Relaxed structures from a DFT study of the reaction SiH3CH3* → CH3* + SiH3* on Si-terminated PtSi(011) (axes b < a < c) precovered with 6.3 Cl per nm²

They can include metastable forms and reference structures, such as a clean host or a free molecule. Learned potentials proposed many of the starting structures, and made any amorphous part.

A slab (Cl10Pt48Si48), relaxed in rev-vdW-DF2 with the first 48 atoms held:
106
Lattice="13.2958 0 0 -5.9615 11.8844 0 0 0 27.5" pbc="T T F"
Si 6.135 1.099 6
Si 12.101 1.52 6
Si 1.321 4.07 6
Si 7.286 4.491 6
Si -3.494 7.041 6
Si 2.472 7.462 6
Si 4.988 10.012 6
Si -2.342 10.433 6
Pt 3.877 0.831 6.859
Pt 8.06 2.352 6.859
Pt -0.938 3.802 6.859
Pt 3.245 5.323 6.859
Pt 7.544 6.773 6.859
Pt -1.569 8.294 6.859
Pt 2.729 9.744 6.859
Pt 6.912 11.265 6.859
Pt 10.164 0.376 7.21
Pt 1.167 1.826 7.21
Pt 5.35 3.347 7.21
Pt 9.648 4.797 7.21
Pt 0.535 6.318 7.21
Pt 4.834 7.768 7.21
Pt -4.279 9.289 7.21
Pt 0.019 10.739 7.21
Si 7.906 0.108 8.069
Si 10.422 2.658 8.069
Si 3.091 3.079 8.069
Si 5.607 5.629 8.069
Si -1.723 6.051 8.069
Si 0.793 8.601 8.069
Si 6.758 9.022 8.069
Si -4.021 11.572 8.069
Si 4.608 0.151 9.099
Si 7.124 2.701 9.099
Si -0.206 3.122 9.099
Si 2.31 5.672 9.099
Si 8.275 6.093 9.099
Si -2.505 8.643 9.099
Si 3.461 9.065 9.099
Si 5.977 11.615 9.099
Pt 0.567 0.984 9.958
Pt 4.866 2.433 9.958
Pt 9.049 3.955 9.958
Pt 0.051 5.405 9.958
Pt 4.234 6.926 9.958
Pt 8.533 8.376 9.958
Pt -0.58 9.897 9.958
Pt 3.719 11.347 9.958
Pt 6.944 0.469 10.299
Pt 11.18 1.953 10.264
Pt 2.125 3.439 10.27
Pt 6.372 4.945 10.284
Pt -2.674 6.414 10.279
Pt 1.538 7.913 10.264
Pt 5.803 9.384 10.262
Pt -3.281 10.869 10.301
Si 2.852 1.3 11.083
Si 8.936 1.656 11.089
Si -1.953 4.263 11.082
Si 4.125 4.62 11.077
Si 6.554 7.244 11.133
Si -0.707 7.616 11.121
Si 1.699 10.206 11.104
Si 7.777 10.551 11.102
Si 3.168 7.12 12.235
Si 9.222 7.561 12.235
Si -1.61 10.135 12.228
Si -0.46 1.218 12.299
Si 5.537 1.641 12.282
Si 8.035 4.215 12.295
Si 0.717 4.534 12.278
Si 4.385 10.546 12.262
Pt 0.835 6.816 12.894
Pt 5.133 8.262 12.893
Pt 10.486 0.977 13.04
Pt 1.554 2.367 13.06
Pt 5.712 3.954 13.075
Pt 10.035 5.384 13.057
Pt -3.941 9.824 13.125
Pt 0.359 11.301 13.121
Pt 3.59 0.427 13.164
Pt 7.824 1.922 13.177
Pt -1.252 3.391 13.175
Pt 3.027 4.841 13.164
Pt 2.446 9.381 13.164
Pt 6.706 10.846 13.161
Pt 7.288 6.418 13.278
Pt -1.756 7.912 13.272
Si 1.328 0.133 14.118
Si 3.819 2.719 14.114
Si 9.777 3.149 14.112
Si -1.009 5.722 14.105
Si 4.992 6.121 14.095
Si 2.631 11.654 14.107
Si 7.983 8.398 14.517
Si -0.27 9.418 14.498
Cl 1.399 8.488 15.536
Cl 6.397 9.49 15.528
Cl 1.028 0.399 16.142
Cl 4.202 2.446 16.121
Cl 9.361 3.385 16.119
Cl -0.601 5.42 16.107
Cl 4.491 6.364 16.089
Cl 3.051 11.486 16.125
Cl 9.024 7.713 16.182
Cl -1.324 10.12 16.15
